First-principles data

glassy AsTeSe (atomic ratio As:Te:Se = 27:32.1:40.9) by r2SCAN+D3 (remark: a learned potential made the glass) => formation energy per atom (ΔE$_{f}$) 0.0336 eV per atom